Simulation summary

| Formula | Space group | Theory | Energy of formation [eV/atom] |
|---|---|---|---|
| trigonal Sr2Sc2O5 | #164 | r2SCAN | -3.34 |
| triclinic SnSi5 | #2 | r2SCAN | 0.06 |
| AuCr2SbO4 | P21/c | r2SCAN+U+rVV10 | -1.75 |
| cubic ZrOS | - | r2SCAN | -2.80 |
| tetragonal RuNb2O6 | #136 | r2SCAN | -2.38 |
| triclinic FeSnSe3 | #2 | r2SCAN+rVV10 | -0.33 |
| Mn3FeIrPd3 | P4mm | r2SCAN | -0.24 |
| orthorhombic AlSi | #51 | r2SCAN | 0.06 |
| tetragonal Mg2HfAs | #129 | r2SCAN+rVV10 | -0.32 |
| trigonal Cr2Mo2N3 | #164 | r2SCAN | -0.61 |
| cubic Mn2MoSi | #225 | PBEsol | -0.31 |
| trirutile-type NiTa2O6 | - | r2SCAN+U | -2.79 |
| monoclinic Ca5GeP2 | #15 | r2SCAN+rVV10 | -1.10 |
| orthorhombic DyFe4Si2 | #58 | r2SCAN | -0.40 |
| CaGe2As2 | P-1 | r2SCAN | -0.34 |
| triclinic SrCu2RhN3 | #2 | r2SCAN | -0.24 |